Calculated properties

When TlAg₂C₂O₆ (space group P1̄) is calculated with DFT-r2SCAN, the mh* along a is 0.48 m0, the mh* (16° from b) is 16 m0 and the valence-band hole effective mass at an angle of 12° to the reciprocal axis c* is 47 m0.
When CeCmV₂O₈ (space group I4̄m2) is calculated with r²SCAN+U, the effective mass of holes in the c direction is 6.5 m0.
We ran r²SCAN+U on MoV₂K₃O₈ (space group P3̄m1) and found that its hole effective mass in the ab plane is 1.8 m0.
When titanium dibromide (TiBr₂) (space group P6₃mc) is calculated with r²SCAN+U+rVV10, the hole effective mass in the ab plane is 5.1 m0.
We ran r²SCAN+rVV10 on C₁₁H₉N₃O₂S (space group P2₁) and found that its hole mass along an axis tilted 32° from [101̄] is 1.5 m0, its hole mass along an axis tilted 19° from [101] is 5.1 m0 and its m*h,b is 23 m0.
We ran DFT-r2SCAN on RbMn(CN)3 (space group P21/c) and found that its effective hole mass along a direction 18° from the a axis is 2.4 m0, its m*h,b is 2.5 m0 and its valence-band hole effective mass at an angle of 18° to the reciprocal axis c* is 3.4 m0.
We ran DFT-r2SCAN on Na2ScNpS4 (space group P2/m) and found that its m*h,b is 0.25 m0 and its effective hole mass along a direction 7° from the a axis is 15 m0.
When BaHg₂B₂O₆ (space group P1̄) is calculated with DFT-r2SCAN, the mh* (8° from b) is 1.1 m0, the hole effective mass at 17° from the normal to the bc plane is 7.5 m0 and the valence-band hole effective mass at an angle of 5° to the reciprocal axis c* is 26 m0.
When PdSe2O5 (space group C2/c) is calculated with r²SCAN+rVV10, the effective mass of holes in the c direction is 0.92 m0 and the m*h,b is 10 m0.
We ran r²SCAN+rVV10 on C₁₂H₂₈BrN (space group I4̄) and found that its effective mass of holes in the c direction is 12 m0.
We ran r²SCAN+rVV10 on C8H6Br2O (space group P212121) and found that its mh* along a is 6.8 m0.
We ran DFT-r2SCAN on Sm5Tb3N8 (space group R-3m) and found that its hole effective mass in the ab plane is 0.45 m0 and its effective mass of holes in the c direction is 0.46 m0.
When HgCuSCl (space group Pmma) is calculated with r²SCAN+rVV10, the m*h,b is 0.41 m0, the mh* along a is 4.9 m0 and the effective mass of holes in the c direction is 16 m0.
When yttrium titanium tantalate (YTiTaO₆) (space group P2₁/c) is calculated with DFT-r2SCAN, the valence-band hole effective mass at an angle of 13° to the reciprocal axis c* is 1.4 m0, the m*h,b is 3.1 m0 and the effective hole mass along a direction 13° from the a axis is 6.9 m0.
We ran r²SCAN+rVV10 on Rb2LiGeBr5 (space group Cmc21) and found that its mh* along a is 0.95 m0, its effective mass of holes in the c direction is 1.7 m0 and its m*h,b is 2.8 m0.
We ran r²SCAN+rVV10 on boron sulfide (B₂S₃) (space group R3̄c) and found that its hole effective mass in the ab plane is 0.56 m0 and its effective mass of holes in the c direction is 6.7 m0.
When Li4CuWO6 (space group C2) is calculated with DFT-r2SCAN, the m*h,b is 10 m0 and the effective hole mass along a direction 6° from the a axis is 17 m0.
When YTl₂KCl₆ (space group P2₁/c) is calculated with r²SCAN+rVV10, the hole effective mass at 7° from the normal to the bc plane is 2.1 m0, the m*h,b is 4.5 m0 and the hole effective mass at 7 degrees from the crystallographic c direction is 11 m0.
When Ti₂CaO₄ (space group Pnma) is calculated with r²SCAN+U, the m*h,b is 2.4 m0 and the effective mass of holes in the c direction is 34 m0.
When CrIn₂MnO₆ (space group P1) is calculated with r²SCAN+U, the effective mass of holes at 3° to the ac-plane normal is 1.7 m0, the hole effective mass at 5 degrees from the crystallographic c direction is 4.3 m0 and the effective hole mass along a direction 5° from the a axis is 22 m0.
When InScMgCl₆ (space group P3̄1c) is calculated with r²SCAN+rVV10, the hole effective mass in the ab plane is 1.1 m0 and the effective mass of holes in the c direction is 0.57 m0.
We ran r²SCAN+U+rVV10 on TcNiI₆ (space group P3̄1m) and found that its hole effective mass in the ab plane is 1.3 m0 and its effective mass of holes in the c direction is 1.3 m0.
When potassium tetraperoxovanadate (K₃V(O₂)₄) (space group I4̄2m) is calculated with DFT-r2SCAN, the hole effective mass in the ab plane is 4.0 m0 and the effective mass of holes in the c direction is 34 m0.
We ran DFT-r2SCAN on PdLa₂O₂ (space group I4/mmm) and found that its hole effective mass in the ab plane is 0.15 m0.
When HoSm₂Cs₃Te₆ (space group C2/m) is calculated with r²SCAN+rVV10, the mh* along a is 0.38 m0, the m*h,b is 0.38 m0 and the mh* (⊥ ab plane) is 2.6 m0.
When HfCu₂Ca₂S₅ (space group C2/m) is calculated with DFT-r2SCAN, the m*h,b is 0.45 m0, the effective mass of holes in the c direction is 1.4 m0 and the hole effective mass perpendicular to the bc plane is 3.0 m0.
We ran r²SCAN+U on Na3VF6 (space group P21/c) and found that its hole effective mass at 22° from the normal to the bc plane is 41 m0.
When Tl3B3S10 (space group P-1) is calculated with DFT-r2SCAN, the hole mass along an axis tilted 3° from [11̄0] is 1.5 m0, the hole mass along an axis tilted 9° from [111] is 2.4 m0 and the hole mass along an axis tilted 15° from [111̄] is 3.9 m0.
When InCa₂LiO₄ (space group P2/m) is calculated with DFT-r2SCAN, the hole mass along an axis tilted 3° from [101] is 1.7 m0, the m*h,b is 1.9 m0 and the hole mass along an axis tilted 4° from [101̄] is 17 m0.
When ordered W₀.₅Mo₀.₅Se₁.₅S₀.₅ (space group P3m1) is calculated with r²SCAN+rVV10, the hole effective mass in the ab plane is 0.87 m0 and the effective mass of holes in the c direction is 7.2 m0.
When Ag₂F₃ (space group C2/c) is calculated with DFT-r2SCAN, the hole effective mass at 15 degrees from the crystallographic c direction is 2.4 m0, the m*h,b is 2.5 m0 and the hole effective mass at 15° from the normal to the bc plane is 11 m0.
We ran r²SCAN+rVV10 on ordered SrSn₀.₅Ge₀.₅Se₂ (space group P2/m) and found that its hole mass along an axis tilted 9° from [101] is 0.51 m0, its m*h,b is 0.71 m0 and its hole mass along an axis tilted 9° from [101̄] is 1.0 m0.